Q: What does SG4 give for BaAuH₃ (barium gold hydride) in R3m?
A: The bulk modulus is 29 GPa.

Q: What does HSE give for MgZrAg intermetallic in P6₃/mmc?
A: The volume is 19.9 Å³/atom.

Q: What does GGA-PBEsol give for TiAl5 in Amm2?
A: The density of states within about 0.2 eV of the Fermi level is 0.591 states/eV per atom, the Drude plasma energy (mean over directions) is 5.271 eV and the resistivity times mean free path, ρλ (mean over directions) is 10.90 10⁻¹⁶ Ω m².

Task: estimate the MACE-MPA-0+D3(BJ) (machine-learned potential) result for ordered AlTe₀.₂₅Se₀.₅S₀.₂₅ in Pm (remark: without LO-TO splitting).
Answer: highest zone-center phonon 419 cm-1

Q: What does rVV10 give for MgCN₂ in R-3m (remark: doubtful: it includes the strain energy of another functional's geometry)?
A: The formation energy is -0.77 eV/atom.
In the lab, MgCN2 (R-3m) shows a formation enthalpy of -61 kcal/mol (298 K).

Task: estimate the AM05 result for Y₂IrSi (yttrium iridium silicide) in Amm2 (uniaxial strain ε = +1% along [001]).
Answer: density of states within about 0.2 eV of the Fermi level 0.718 states/eV per atom and mean Fermi velocity 2.979 10⁵ m/s

Task: estimate the PET-OMat-S (machine-learned potential) result for RbMgSbI₆ in P312.
Answer: volume 47.9 Å³/atom

Q: What does HSE give for CaLaPdCu intermetallic in Amm2 (remark: without LO-TO splitting)?
A: The highest zone-center phonon is 172 cm-1.